formula	case	functional	remark	result
hydroxylated (101) face of α-cristobalite (SiO$_{2}$) bearing 4.9 Q³ silanols per nm²	etch step (*O)Si(CH3)3 + HF(g) + H2O(g) → *OH + H2O(g) + SiF(CH3)3(g) (HF breaking the last Si-O back bond, with H2O as the proton's relay), in-plane cell area of 1.63 nm²	HSE06-D3(BJ)//r2SCAN+rVV10 with a ωB97M-V cluster correction	r2SCAN+rVV10 missed its lab check on barriers	forward barrier from the adsorbed state 1.70 eV; saddle-point energy relative to the separated-reactant asymptote 0.31 eV; backward activation energy E$_{a}$,b (adsorbed products as reference) 1.50 eV
otherwise H-terminated Si(001)-(2×1)	reaction GeCl4(g) → GeCl3* + Cl* (dissociative adsorption) at neighbouring atoms of two dimers in one row (bare Si and bare Si), surface supercell of 2.36 nm²	RPBE//r2SCAN+rVV10	r2SCAN+rVV10 missed its lab check on barriers; a lower path may exist	E$_{a}$ (relative to the adsorbed state) 0.43 eV; ΔE$_{TS}$ with reactants at infinite separation as reference 0.65 eV; energy barrier of the reverse step 3.08 eV; ΔE‡_overall, largest rise from any state to a subsequent one 0.65 eV
Ge(100)-(2×1), with one F on each dimer atom	etch step (*Ge)2(*GeF)GeF + Cl2(g) → (*Ge)2GeClF + *GeClF (Cl2 breaking the Ge-Ge dimer bond), 1.28 nm² cell	rev-vdW-DF2//r2SCAN+rVV10	r2SCAN+rVV10 missed its lab check on barriers; a lower path may exist; a state is metallic, and so sensitive to the k-mesh	forward barrier from the adsorbed state 0.60 eV; saddle-point energy relative to the separated-reactant asymptote 0.36 eV; E$_{a}$ (reverse) 3.52 eV; effective activation energy E$_{a}$,eff (greatest rise from any state to any later state) 0.60 eV
OH/NH-terminated β-Si$_{3}$N$_{4}$(0001) (6.0 OH/nm², 6.0 NH/nm²)	etch step (*N)2(*NH)SiF + HF(g) + NH3(g) → (*N)(*NH)SiF2 + *NH + NH3(g) (HF breaking the Si-N back bond (to *N), with NH3 as the proton's relay), in-plane cell area of 1.50 nm²	RPBE//r2SCAN+rVV10	r2SCAN+rVV10 missed its lab check on barriers; a proton is already shared or passed in the adsorbed state; the surface is metastable, as it has a lower form	forward barrier from the adsorbed state 1.32 eV